Calculations on a C atom (in C4H10Al; bonded to 3 H and C; 2.5 Å above the adsorbate-free surface's top heavy atom) of reacted AlEt3 (split into C4H10Al (on Ga and O) and C2H5 (on Ga)) on bare β-Ga2O3(010) (coverage 0.73 per nm²) with PBEsol ΔSCF on r2SCAN+rVV10 geometries (remark: its lab check passed, but had no case like this; the surface is metastable, as it has a lower form; other products may be lower) yield a core-level C 1s binding energy (from the vacuum level of the adsorbate-free surface, calibrated to one measured line) of 290.06 eV.
Calculations on a C atom (in C4H10AlO; bonded to H, O and 2 C) of reacted AlMe2(OiPr) (split into C4H10AlO (on Ge and Si) and CH3 (on Si)) on (100)-oriented Si0.5Ge0.5 with a bare surface (tilted dimers, p(2×2) superstructure) (adsorbate coverage of 0.82 per nm²) with HSE06 ΔSCF on r2SCAN+rVV10 geometries (remark: its lab check passed, but had no case like this; one random arrangement of the alloy; other products may be lower; less sure, as electrons probably drifted into a level that the hole pulls down) yield a core-level C 1s binding energy (from the vacuum level of the adsorbate-free surface, calibrated to one measured line) of 292.24 eV.
With PBEsol ΔSCF on r2SCAN+rVV10 geometries, we obtain for a C atom (bonded to 2 H, O and C) of intact adsorbed EtOH on monoclinic HfO2 with a fluorinated (001) face carrying bridging fluorine at an areal density of 7.6 nm⁻² (adsorbate coverage of 0.95 per nm²) (remark: its lab check passed, but had no case like this; one of several forms of this termination; the surface is metastable, as it has a lower form) a core-level C 1s binding energy (from the vacuum level of the adsorbate-free surface, calibrated to one measured line) of 292.31 eV.
Calculations on a C atom (in C2H6In; bonded to 3 H and In; one of 2 alike) of the adsorbed product of the step O-H* + InMe3 → O-InMe2* + CH4 on TiN(111), with a full layer of O in the places of the next N, and H on one O in three (coverage 1.08 per nm²) with RPBE ΔSCF on r2SCAN+rVV10 geometries (remark: its lab check passed, but had no case like this; an idealized termination; the product may have lower forms; the hole is probably overscreened in this small cell) yield a core-level C 1s binding energy (from the Fermi level, calibrated to one measured line) of 284.40 eV.
With r2SCAN ΔSCF on r2SCAN+rVV10 geometries, we obtain for a C atom (in C12H29N3Ta; bonded to 3 H and C; one of 7 alike) of the adsorbed product of the step O-H* + Ta(NtBu)(NEt2)3 → O-Ta(NtBu)(NEt2)2* + HNEt2 on hydroxylated (001) surface of monoclinic ZrO2 with 7.5 bridging OH groups per nm² (adsorbate coverage of 0.93 per nm²) (remark: its lab check passed, but had no case like this; the product may have lower forms) a core-level C 1s binding energy (from the vacuum level of the adsorbate-free surface, calibrated to one measured line) of 289.40 eV.
Calculations on a C atom (in CH3; bonded to 3 H, and to 3 Cu of the surface) of the adsorbed product of the step NMe2* → NMe* + CH3* (earlier: NMe2 is adsorbed alone) on pristine Cu(111) (adsorbate coverage of 1.14 per nm²) with RPBE ΔSCF on r2SCAN+rVV10 geometries (remark: its lab check passed, but had no case like this; the product may have lower forms) yield a core-level C 1s binding energy (from the Fermi level, calibrated to one measured line) of 283.78 eV.
With HSE06 ΔSCF on r2SCAN+rVV10 geometries, we obtain for a C atom (bonded to 3 H and C; C-C 1.52 Å) of intact adsorbed Hf(NEtMe)4 on α-cristobalite SiO2(101) with 4.9 F per nm² (coverage 0.61 per nm²) (remark: its lab check passed, but had no case like this) a core-level C 1s binding energy (from the vacuum level of the adsorbate-free surface, calibrated to one measured line) of 291.09 eV.
Calculations on a C atom (in COS; bonded to O and S, and to Si of the surface) of reacted COS (inserted into a surface Si-Si bond) on Si(100)(2×1) with 0.5 ML OH and 0.5 ML H paired on each dimer, with OH confined to one side of the row (adsorbate coverage of 0.85 per nm²) with r2SCAN ΔSCF on r2SCAN+rVV10 geometries (remark: its lab check passed, but had no case like this; the surface is metastable, as it has a lower form; other products may be lower; less sure, as electrons probably drifted into a level that the hole pulls down) yield a core-level C 1s binding energy (from the vacuum level of the adsorbate-free surface, calibrated to one measured line) of 290.53 eV.